Simulation summary

MACE-MPA-0 (machine-learned potential) predicts that Zr3CaSrO8 (Cm, No. 8) has a bulk modulus K of 104 GPa. BEEF-vdW gives Ni2Y2O7 (Fd-3m, No. 227) a bulk modulus K of 176 GPa. PET-OMat-S (machine-learned potential) gives SnGe12C3 (Pm) a bulk modulus K of 72 GPa. DFT-PBEsol gives In2LaKCl6 (R3, No. 146) a bulk modulus K of 13 GPa. DFT-PBEsol predicts that TlSrBa2O (P4/mmm, No. 123) has a bulk modulus K of 37 GPa. MACE-MPA-0 (machine-learned potential) predicts that Fe3Re5 (Cmmm, No. 65) has a bulk modulus K of 267 GPa. SevenNet-l3i5 (machine-learned potential) predicts that Ni4Ru5 (I4/mmm, No. 139) has a bulk modulus K of 277 GPa. MACE-MPA-0 (machine-learned potential) gives GaPt2Sc (P4/mmm, No. 123) a bulk modulus K of 139 GPa. DFT-r2SCAN predicts that Ag3Pt (Pm-3m, No. 221) has a bulk modulus K of 136 GPa. DFT (LDA) predicts that MgNbCu2 (Fm-3m) has a bulk modulus K of 158 GPa. DFT-PBEsol predicts that Cu5Pd (P-62m, No. 189) has a bulk modulus K of 173 GPa. DFT-r2SCAN gives La2Ni2SnSiP2 (P4mm) a bulk modulus K of 81 GPa.